- Re2O7 (P212121): r2SCAN+rVV10 shifted to the HSE06 gap refractive index along the a axis at 589 nm 2.21, b-axis refractive index at 589 nm 2.31, refractive index along the c axis at 589 nm 2.28